First-principles data

PbPdHf (space group F4̄3m); PET-OMat-S (machine-learned potential); shear modulus (Hill average) 46.12 GPa; Young's modulus (Hill average) 121.0 GPa; elastic constant C11 159.2 GPa; elastic constant C12 80.61 GPa; elastic constant C44 51.35 GPa; Poisson's ratio (Hill average) 0.311
AlGa₄InN₆ (space group P3m1); PBEsol; mean electron mass 0.16 m_e
ScPtPdIn (space group Imm2); PBEsol; volume 17.1 Å³/atom
InAlHf₂Sc₄C₂ (space group I4/mmm); PET-OMat-S (machine-learned potential); transverse speed of sound in a polycrystal 3.804 km/s; elastic Debye temperature 473.1 K